When a P vacancy near the Al2O3/In-terminated InP(001) interface (d = 2.0 Å from interface 1 on the InP side, upper InP (001) face with cation termination contacting Al2O3, 4×In coordination) is calculated with TASK (remark: one site in one model; includes a wider rearrangement of the stack; not converged with the cell's size; a charge may be bound only by the small cell; the same calculation in HSE06 missed its lab check), the Fermi level position above the InP VBM where the stable charge state changes between 0 and -1 is 1.15 eV.